Sr2Ni3Sn2 intermetallic in No. 51 | r²SCAN | cell volume per atom 22.6 Å³/atom
SnBiSb in P3m1 | r²SCAN+rVV10 | cell volume per atom 30.2 Å³/atom
Na2Pd2NpS4 in C2/m | r²SCAN | cell volume per atom 20.5 Å³/atom
Ca2Ir2ZnAl3 intermetallic in No. 8 | r²SCAN | cell volume per atom 19.9 Å³/atom
Ca2SCl2 in R-3m | r²SCAN+rVV10 | cell volume per atom 25.6 Å³/atom
SrMg3Ag2 intermetallic in No. 12 | r²SCAN | cell volume per atom 24.9 Å³/atom
Cs2PbZnO4 (cesium lead zinc oxide) in No. 82 | r²SCAN | cell volume per atom 20.2 Å³/atom
Sc3Te (scandium telluride) in No. 62 | r²SCAN | cell volume per atom 24.2 Å³/atom